With GGA-PBEsol, we obtain for SnGe2O6 (#15) (-0.5% biaxial strain in the (001) plane) (remark: without LO-TO splitting) an ω_max(Γ) of 939 cm-1. With GGA-PBEsol, we obtain for magnesium carbide (Mg2C) (#225) (-1.2% uniaxial strain along [001]) an ε(0) of 16. Calculations on the Mo-Cu compound MoCu5 (#8) (on the lattice of MoRu5) with LDA yield a ⟨d_NN⟩ of 2.590 Å and a mean distance between the copper site and the 12 closest atoms of 2.662 Å. Calculations on ordered Cd0.5Hg0.5Se (#5) with GGA-PBE yield a calculated minimum direct band gap of 0.541 eV. Calculations on MnCoPd3Pt3 (Pmm2) (on the lattice of MnCoPd3Fe3) with GGA-PBE yield a ⟨d_NN⟩ of 2.655 Å and a mean distance between the platinum site and the 12 closest atoms of 2.679 Å. With PBE+D3, we obtain for cadmium sulfide (CdS) (#194) an energy relative to wurtzite of 149.9 meV atom⁻¹. Calculations on GeSb2Se4 (#166) (+1.5% biaxial strain in the (0001) plane) with GGA-PBEsol yield a relative change in the (0001) interplanar spacing of -2.210 %. Calculations on the Fe-Co-Pt-Ni compound FeCoPtNi (#47) (+1.6% uniaxial strain along [001], other dimensions held) with PET-OMat-S (machine-learned potential) yield an E(ε) − E(0) of 2.906 meV atom⁻¹ and a longitudinal stress in uniaxial tension (+) or compression (−) of 4.630 GPa. With GGA-PBE, we obtain for manganese cobalt gallium silicide (Mn3Co6Ga2Si) (#139) an average DOS within approximately ±0.4 eV of the Fermi level of 0.467 states/eV per atom, an electron spin polarization in an energy window around E_F of 73.07 % and a maximum spin magnetic moment on a single atom of 2.734 μ_B. Calculations on a two-dimensional (2D) nanosheet of ScSbSeTe2 (+0.5% uniaxial strain along a shortest lattice vector) with LDA (remark: doubtful: the k-points may have missed a band edge, or a crossing of bands) yield an IP of 6.0 eV. Calculations on MnS (Cmc21) (-1% uniaxial strain along [001]) with GGA-PBEsol yield a lattice parameter a of 3.825 Å, a unit-cell edge length b of 6.457 Å, a unit cell dimension c of 6.258 Å, a density of 3.739 g/cc, a ⟨d_NN⟩ of 2.316 Å and a smallest first-neighbour distance of manganese of 2.316 Å. Experiment gives unstrained MnS (cubic) a density of 3.99 g/cm³ (298 K). Calculations on sodium sulfide (Na2S) (#194) with GGA-PBEsol yield a calculated bandgap of 1.7 eV.